Simulation summary

When Hf2MgB6 [P6/mmm] is calculated with DFT-PBEsol, the computed band gap is 0.00 eV.

We ran hybrid DFT (HSE06) on Cu3K3P2 [R-3m] and found that its computed band gap is 2.09 eV.

We ran SCAN on Ge3Sn4 [R3m] and found that its computed band gap is 0.00 eV.

We ran AM05 on NbP2 [C2/m] (+1.2% uniaxial strain along [010]) and found that its computed band gap is 0.00 eV.

We ran hybrid DFT (HSE06) on D03 triiron silicide (uniaxial [001] strain of -2.4%, laterally clamped) and found that its computed band gap is 0.00 eV. Experiment gives unstrained Fe3Si (Fm-3m) a band gap of 0 eV (metallic, no gap).

When Ga4PAs2Sb [I-4] is calculated with r2SCANh, the computed band gap is 1.33 eV.

When W2S3Te [Pm] is calculated with rVV10, the computed band gap is 0.84 eV.

When rocksalt titanium carbide [Fm-3m] (+0.75% uniaxial deformation along [001]) is calculated with r2SCAN+rVV10, the computed band gap is 0.00 eV.

When AlTa2Zr3C2 [P3m1] is calculated with hybrid DFT (HSE06), the computed band gap is 0.00 eV.

We ran M11 on In2AgCuS2Se2 [P1] and found that its computed band gap is 5.65 eV.

We ran DD-r2SCANH on VBi2SbO8 [I-4] (under 10 GPa pressure) and found that its computed band gap is 3.58 eV.

When W5Nb3 [Cmmm] is calculated with hybrid DFT (HSE06), the computed band gap is 0.00 eV.